Simulation summary

diaspore (AlHO₂) | r2SCAN | formation enthalpy: -2.51 eV/atom; vs measured: formation enthalpy -1000 kJ/mol, or -2.591 eV/atom (α, orthorhombic, 298.15 K)
rhombohedral Cs₂I₄KRb in R-3m, No. 166 | r²SCAN+rVV10 | formation enthalpy: -1.73 eV/atom
cubic SnSr₃Te₄ in Pm-3m, No. 221 | r²SCAN+rVV10 | formation enthalpy: -1.58 eV/atom
Pb2DyTaO6 in Imm2 | r2SCAN | formation enthalpy: -2.45 eV/atom